DFT results

With HSE06+D3(BJ), we obtain for trigonal TaSn3SSe7 (space group P3m1) ((0001) plane strained biaxially by +1%) a calculated bandgap energy of 0.00 eV.
Calculations on tetragonal AgAuCdSiS4 (space group I-4) with HSE06 yield a calculated bandgap energy of 1.69 eV.
Calculations on monoclinic ordered Ba0.5Sr0.5Cd2O3 (space group C2/m) with evGW0@PBEsol yield a calculated bandgap energy of 1.76 eV.
With PBEsol, we obtain for trigonal HfTaVN3 (space group P3m1) (lattice parameters set to HfTaNbN3 values) a calculated bandgap energy of 0.00 eV.
With HSE06, we obtain for tetragonal Cu6PNbS8 (space group P-4m2) a calculated bandgap energy of 2.54 eV.
Calculations on orthorhombic PtCd4 (space group Ccce) (lattice parameters set to PtSn4 values) with r2SCAN yield a calculated bandgap energy of 0.00 eV.
Calculations on orthorhombic TiIrSi (space group Pnma) (under uniaxial strain of +0.5% in the [001] direction) with MGGAC yield a calculated bandgap energy of 0.00 eV.
With HISS, we obtain for monoclinic ZrVS3Se (space group Pm) (under uniaxial strain of +0.75% in the [010] direction) (remark: doubtful: the run may have ended in a false, metastable or unconverged electronic or spin state) a calculated bandgap energy of 0.00 eV.
Calculations on V6MoFe (space group P4/mmm) (+0.8% biaxial strain in the (001) plane) with r2SCAN yield a calculated bandgap energy of 0.00 eV.
With DSH, we obtain for cubic SrPtF6 (space group Fm-3m) ((001) plane strained biaxially by +4.5%) a calculated bandgap energy of 9.27 eV.
Calculations on triclinic C14H14N4O6 (space group P-1) (at 0.5 gigapascals) with HSE06+D3 yield a calculated bandgap energy of 3.57 eV.
Calculations on hexagonal dilithium disulfide (space group P63/mmc) with PBEsol yield a calculated bandgap energy of 0.98 eV.